First-principles data

Formula, Symmetry, Case, Theory, WF [eV], measured
NbCrGe, P-62m, "(0001) surface, ending in Cr3Ge2 over Nb3Ge", DFT-r2SCAN, 4.38, -
Eu3Pd4As4, Pmmm, "(010) surface, ending in Eu2PdAs2 over EuPd3As2", DFT-r2SCAN, 3.56, -
ZrNbP, Pnma, "(001) surface plane, terminated by Zr over P", DFT-r2SCAN, 3.93, -
MgAu5Ga, P4/mmm, "(001) surface plane, terminated by half a plane of Ga over 2 Au", DFT-r2SCAN, 4.83, -
La4NiSn8, Pmm2, "(100) surface plane, terminated by half a plane of La2Sn4 over La2NiSn4", DFT-r2SCAN, 3.52, -
LaIrAs, I4_1md, "(001) surface plane, terminated by La over As", DFT-r2SCAN, 2.44, -
RuSn2, I4/mcm, "(100) surface plane, terminated by Sn over Ru", DFT-r2SCAN, 4.38, -
Ti3Mn3SiAs2, P-62m, "(10-10) surface plane, terminated by Ti over As", DFT-r2SCAN, 3.85, -
alpha-manganese arsenide, -, "(10-12) surface plane, terminated by As over 2 Mn", DFT-r2SCAN, 4.43, -
bcc aluminum, -, "(111) surface plane, terminated by Al over Al", DFT-r2SCAN, 4.20, "Al (Fm-3m): work function = 4.3 eV (single crystal, (111) face)"
Tm2Mo3Si4, P2_1/c, "(001) surface plane, terminated by Tm over 2 Si", DFT-r2SCAN, 3.57, -
Zr5Sb3P, P6_3/mcm, "(10-11) surface plane, terminated by ZrSb over ZrSb and Zr", DFT-r2SCAN, 3.78, -
Zr4GaSi, I422, "(101) surface plane, terminated by Zr over Si", DFT-r2SCAN, 3.37, -
Y6VO12, R-3, "(10-11) surface plane, terminated by O over Y", DFT-r2SCAN, 5.00, -
TmAu3, Pmmn, "(001) surface plane, terminated by 2 Au over TmAu", DFT-r2SCAN, 4.33, -
LaAgSb2, P4/nmm, "(001) surface plane, terminated by 2 Sb over La", r2SCAN+rVV10, 5.42, -
Y4Pd3Si, Pmm2, "(010) surface plane, terminated by Y2PdSi over Y2Pd2", DFT-r2SCAN, 3.36, -
GdNiSb2, P4/nmm, "(001) surface plane, terminated by Gd over Sb", DFT-r2SCAN, 2.67, -
Ti2In2N, R-3m, "(10-11) surface, ending in In over In", DFT-r2SCAN, 3.98, -
Pa3Sb4, I-43d, "(100) surface, ending in Pa over 2 Sb", r2SCAN+rVV10, 3.49, -
AlCr2Se4, Fd-3m, "(111) surface plane, terminated by Al over 3 Se", DFT-r2SCAN, 5.06, -
ThTe, Pm-3m, "(111) surface, ending in half a plane of Te over Th", r2SCAN+rVV10, 3.34, -
LaAu, Pnma, "(100) surface plane, terminated by La over Au", DFT-r2SCAN, 2.29, -
ScZn12, I4/mmm, "(101) surface plane, terminated by Zn over 4 Zn", DFT-r2SCAN, 4.44, -